Simulation summary

HSE06 on r2SCAN geometries gives heavily doped Ge (Fd-3m) with P substituting for 0.781% of the host atoms (3.4×10²⁰ cm⁻³) (periodic dopants in charge state q = 0, undoped lattice parameters from r2SCAN, w/o SOC, CB edge taken as Ec(L)) (remark: not checked against measurements) a conduction band edge shift ΔEc on doping (lowest split level) of -0.271 eV, a spectral weight carried by the lowest level arising from the conduction-band-edge splitting of 11 %, an energy of the second-lowest split conduction-band-edge level in the doped crystal relative to the undoped edge of -0.045 eV and an unfolding weight of the second CBM sublevel in order of increasing energy of 84 %.

HSE06 on r2SCAN geometries gives an H atom (of a hydroxyl; nearest O at 0.972 and 2.15 Å; its O has In at 2.22 Å (which has 5 O), In at 2.23 Å (6 O), In at 2.41 Å (3 O)) at interstitial H (charge -1; as a hydroxyl; nearest metals In at 2.5 Å, In at 2.7 Å, Zn at 2.8 Å, In at 2.8 Å and In at 3.1 Å) in underdense amorphous InGaZnO4 of density 5.24 g/cm³ (remark: such values missed their lab check, which had only other elements; a learned potential made the glass; metals trap two of the electrons, and in HSE06 such forms are almost never as stable as charge +1; includes a lasting rearrangement of the glass) a ²H NMR quadrupolar coupling parameter C_Q of 0.284 MHz and an electric-field-gradient (EFG) asymmetry η of 0.04.

B2GP-PLYP-D3(BJ)//ωB97X-D3(BJ) predicts that the gas-phase dissociative ionization e⁻ + Sn(iPr)(NMe2) → Sn(iPr) + NMe2⁺ + 2 e⁻ (remark: not checked against measurements; a ground state's spin is unsure; the ion is taken intact, though it has a lower isomer) has a 0 K thermochemical limit for the reaction of 11.60 eV.

DFT-HSE06 gives Ti_{Al}–H_{i} in wurtzite AlN (minimum-energy configuration at every charge state) (remark: not checked against measurements) an acceptor ionization energy (0/-1) of 4.14 eV, a ∂(ε(0/-1) − E_VBM)/∂P of 19 meV/GPa and a d[EC − ε(0/-1)]/dP of 25 meV/GPa.

r2SCAN+rVV10 gives the etch step (*N)SiF3 + FNO(g) → *N(NO) + SiF4(g) (FNO breaking the last Si-N back bond; once the site has reacted with 2 HF) on a-Si3N4 (4.3 F nm⁻², 4.3 NH nm⁻²) (Si site, reactant r(Si-F) = 1.57, 1.58, 1.58 Å and r(Si-N) = 1.67 Å, rupture of the 1.67 Å bond, A_cell = 1.16 nm²) (remark: not checked against measurements; one patch of a glass that a learned potential made; one site of one small amorphous model; the surface is metastable, as it has a lower form) a reactant adsorption energy (negative if bound) of -0.48 eV.

r2SCAN + Landauer transport gives the asymmetric 8.2° tilt grain boundary about [0001], (1 -2 1 0)/(3 -8 5 0) in hcp Ru (remark: this method missed its lab check; a lower structure may exist) a RA product of 0.278 fΩ m², a mean electron reflectivity seen from the (1 -2 1 0) grain of 28.5 %, a mean electron reflectivity seen from the (3 -8 5 0) grain of 29.2 % and an areal Landauer conductance of 1.039 ×10¹⁵ S/m².

r2SCAN+rVV10 gives a surface Si atom (bonded to 4 Ni, and to O of the adsorbate; 0.1 Å above the adsorbate-free surface's top heavy atom) beside reacted NO (split into N (on Ni and Si) and O (on Si)) on clean NiSi(010) slab (Miller indices referred to the Pnma cell with b shortest) (surface concentration Γ = 0.89 nm⁻²) (remark: the thin slab distorts; the surface is metastable, as it has a lower form; other products may be lower) a smallest bonded Si–Ni distance of 2.27 Å, a maximum bond distance r_max(Si–Ni) of 2.34 Å and a Si(surface)-O(adsorbate) bond distance of 1.70 Å.

DD-PBE0 on HSE06 geometries predicts that B_{Si}–Si_{i} in diamond cubic Si (charge 0, spin 1/2, about Cs symmetry, nucleus: Si with 1 B at 1.98 Å and 3 Si at 2.36 to 2.53 Å, part of the defect, 1.98 Å from the atom with the most spin) (remark: this charge is never the stable one) has a ∫(ρ↑ − ρ↓) dV over the atom's Voronoi cell of 0.046 electrons.

PBEsol + defect scattering theory predicts that LaAl2 in Fd-3m (remark: not checked against measurements; this defect holds the excess only below a site fraction of about 4e-11 at 400 °C) has a ρ0 per at.% excess Al (dilute limit, La vacancies) of 44.7 μΩ cm.

ωB97M-V/SMD//B3LYP-D4 gives the aqueous cleavage of the Nb-O bond of NbO(OH)2-ONbO(OH)2 (a cluster model of Nb2O5) by H3PO4 (3 further explicit waters, etchant at 1 mol/L, a path on which the metal first binds the new group) (remark: this method missed its lab check; includes the metal's uptake of water; the metal may hold too few waters; forms with a further bridge, which can be much lower, were left out) a free energy of the product complex with respect to the isolated reactants at 25 °C of -5.2 kJ mol⁻¹.

DD-PBE0 gives one N atom replacing one O atom in amorphous In-Ga-Zn oxide (In:Ga:Zn atomic ratio 1:4:1) (on O site, pre-defect bond distances to Ga/Zn/In = 1.82/1.96/2.08 Å) (remark: a learned potential made the glass; not checked against measurements, and a related check on crystals missed; one site in one model) a (+1/-1) level's depth below the conduction band minimum of 1.45 eV and a (+1/-1) level relative to the valence band maximum of 2.46 eV.

rev-vdW-DF2 on r2SCAN+rVV10 geometries gives the reaction Si-C + NH3 → Si-NH2 + H-C of one molecule with one Si-C bond in amorphous SiBCN with 8% H (modelled as Si28B24N54C8H10) (at one 1.93 Å bond picked for a low transition state, with the attacked Si bonded to 3 N and 1 C, and the leaving C to 2 B and 2 Si at angles of 95°, 112° and 129° to the bond) (remark: the same calculation in r2SCAN+rVV10 missed its lab check on reaction energies; the glass is a bond-switching model; this glass's gap and easiest reactions may be those of defects) a net reaction energy E_rxn (reference: molecule in vacuum and empty glass matrix, negative values favorable) of -0.23 eV.

r2SCAN+rVV10 predicts that a Pca2_1 HfO2 (001) slab in vacuum (6 cation layers) (polar axis along c, uptake of 1 NH3 per face per 26 Å² cell, face polarity as cut) (remark: not checked against measurements; the film left that phase as it relaxed, and what it became depends on the search) has a surface excess energy per unit area relative to the parent crystal and gaseous NH3 at 0 K, averaged over both sides of 1.168 J m-2 and an E − E_ref (ref.: bulk monoclinic P21/c with isolated NH3 at 0 K) of 363.1 meV per cation.

DFT-r2SCAN predicts that a vacant Hf site on the Hf/Si-terminated (110) facet of HfSi (structure type FeB) (bulk-truncated surface) (remark: not checked against measurements; a lower path may exist; another, rearranged cut of this plane is lower; this ideal face wouldn't be stable in equilibrium) has a Vineyard pre-exponential factor of the jump rate across [001] of 36 THz and an abs(ν‡), imaginary mode at the transition state, across [001] of 1.9 THz.

r2SCAN on HSE06 geometries gives F_{O}–H_{i} in α-quartz SiO2 in P3_221 (charge +1, spin 1/2, about C1 symmetry, nucleus: O with 2 Si at 1.57 to 1.62 Å, 2.25 Å from the atom with the most spin) (remark: this charge is never the stable one) a quadrupolar coupling constant χ of oxygen-17 of -5.55 MHz and a ∫(ρ↑ − ρ↓) dV over the atom's Voronoi cell of 0.058 electrons.

PBEsol ΔSCF on r2SCAN+rVV10 geometries predicts that a surface Al atom (bonded to 6 Ru and 3 Al, and to 2 C of the adsorbate; 0.3 Å below the adsorbate-free surface's top heavy atom) beside reacted thiophene (rearranged) on pristine RuAl (110) facet (surface concentration Γ = 1.00 nm⁻²) (remark: its lab check passed, but had no case like this; other products may be lower) has an Al 2p3/2 relative binding energy (substrate line set to zero) of 0.33 eV.

r2SCAN+rVV10 on rev-vdW-DF2 geometries gives an ordered monolayer of the carboxylic acid C19H38O2 (R-COOH → RCOO* + ½ H2, R = octadecyl) on bare W(110) (4.04 molecules per nm², 2 per cell) (remark: not checked against measurements) a monolayer formation energy per molecule from the uncoated substrate and the vapor (negative values favorable) of -3.75 eV and a substrate work function before coating of 5.01 eV.

HSE06-D3(BJ)//r2SCAN+rVV10 gives the reaction O-H* + Mo(NMe2)4 → O-Mo(NMe2)3* + HNMe2 (Mo(NMe2)4 = tetrakis(dimethylamido)molybdenum) on hydroxylated m-ZrO2(-111), bridging OH coverage 4.5 nm⁻² (simulation cell cross-section 1.33 nm²) (remark: not checked against measurements) a ΔEr for non-interacting reactants going to non-interacting products of -1.63 eV and a reaction energy including product desorption, relative to the separated reactants, with the surface annealed of -1.86 eV.

LAK ΔSCF on r2SCAN geometries predicts that an In atom (with a share of the trapped electrons; neighbours O at 2.07, 2.08 and 2.16 Å; nearest metal In at 3.05 Å; 1.76 Å from the defect) at an O vacancy (charge 0; the missing O was bonded to 4 In; nearest metals In at 1.8 Å, In at 2.2 Å, In at 2.9 Å, In at 3.0 Å and In at 3.1 Å) in amorphous In2O3 (remark: not checked against measurements; a learned potential made the glass; it may ionize in a larger cell; includes a lasting rearrangement of the glass) has an In 3d core-level binding energy shift relative to the In average in the defect-free film of -0.94 eV.

r2SCAN+rVV10 gives the P21/c monoclinic phase of Hf0.5Zr0.5O2 with In dopants at 12.5% of cation sites and charge-neutralizing O vacancies at 3.12% of sites (fully relaxed, single Hf14Zr14In4O62 SQS) (remark: not checked against measurements) a shortest cell edge in the pseudocubic setting of 5.147 Å, a median of the three pseudocubic lattice parameters of 5.185 Å and a largest pseudocubic lattice parameter of 5.308 Å.

r2SCAN + T-matrix and Boltzmann transport gives W_{Al} in corundum (Al2O3) (charge q = 0, 2S = 3, n_def = 1×10²⁰ cm⁻³) (remark: this method missed its lab check; leaves out scattering by the defect's spin or reorientation) a mean phonon-defect scattering rate τ⁻¹ at a frequency of 2 THz of 4.2 ns⁻¹, a mean phonon-defect scattering rate τ⁻¹ at a frequency of 3 THz of 49 ns⁻¹, a mean phonon-defect scattering rate τ⁻¹ at a frequency of 4 THz of 440 ns⁻¹, a mean phonon-defect scattering rate τ⁻¹ at a frequency of 6 THz of 150 ns⁻¹, a mean phonon-defect scattering rate τ⁻¹ at a frequency of 8 THz of 110 ns⁻¹ and a mean phonon-defect scattering rate τ⁻¹ at a frequency of 12 THz of 130 ns⁻¹.

DFT-HSE06 gives Al on La's site next to a vacancy of O in hexagonal La2O3 in P-3m1 (in its lowest form at each charge) (remark: not checked against measurements) a formation energy change ΔE_form of the defect in charge state 0 for a -1.5% hydrostatic change in cell volume of -21 meV, a formation energy change ΔE_form of the defect in charge state 0 for a +1.5% hydrostatic change in cell volume of -5 meV, a strain-induced shift in formation energy under -2% in-plane biaxial strain on (001), charge state q = 0 of -460 meV, a strain-induced shift in formation energy under +2% in-plane biaxial strain on (001), charge state q = 0 of 255 meV, an E_form(ε = -1%) − E_form(ε = 0), uniaxial σ ∥ [100], q = 0, lowest-energy orientation of -45 meV and an E_form(ε = +1%) − E_form(ε = 0), uniaxial σ ∥ [100], q = 0, lowest-energy orientation of 18 meV.

PBEsol with a finer k-mesh on r2SCAN+rVV10 geometries predicts that a shorted capacitor of polar (Pca21) Hf0.5Zr0.5O2 (001) between Ti-ended TiN(111) electrodes (8 cation planes thick, ordered alloy, rock-salt TiN strained to fit the film, abrupt single-domain model, polarization counted from cubic fluorite, with 1/2 O added for each outermost cation at its top interface, polarized away from the top interface) (remark: the same calculation in HSE06 missed its lab check; the film became distorted at an interface) has an electron Schottky barrier height with polarization pointing away from the interface of 0.55 eV, a Φn (P pointing toward the interface) of 0.45 eV, a p-type Schottky barrier with polarisation pointing away from the interface of 3.46 eV and a hole Schottky barrier height with polarization pointing toward the interface of 3.56 eV.

DFT-PBEsol gives Pd2LaGe2 in I4/mmm (r2SCAN-relaxed structure) a ballistic-limit conductance per cross-sectional area, current crossing the (001) plane of 0.728 ×10¹⁵ S/m², a ballistic-limit conductance per cross-sectional area, current crossing the (100) plane of 0.519 ×10¹⁵ S/m², a ballistic-limit conductance per cross-sectional area, current crossing the (110) plane of 0.518 ×10¹⁵ S/m², a ballistic-limit conductance per cross-sectional area, current crossing the (101) plane of 0.583 ×10¹⁵ S/m² and a ballistic-limit conductance per cross-sectional area, current crossing the (111) plane of 0.554 ×10¹⁵ S/m².